Within DFT-PBEsol, cubic perovskite barium zirconate (-0.8% [111] uniaxial strain) is found to have an average electronic part of the relative permittivity of 4.918. Experimentally, unstrained BaZrO3 (Pm-3m) has an electronic permittivity of 4.
Mg2SSe in P3m1 was studied in PBE+D3, where its average electronic part of the relative permittivity equals 4.371.
HfSe2 in P21/c (+1% biaxial strain in the (100) plane) was studied in DFT-PBE (remark: doubtful), where its average electronic part of the relative permittivity equals 13.26 and its direction-averaged n(0) equals 3.642. As measured, unstrained HfSe2 (P-3m1) has an electronic permittivity of 8.05 (in the basal plane, infrared reflectivity) and a refractive index of 2.84.
NaCl-type cesium iodide was studied in DFT-PBEsol, where its average electronic part of the relative permittivity equals 2.870. Measurements on CsI (Pm-3m) find an electronic permittivity of 3 (table mostly at 300 K).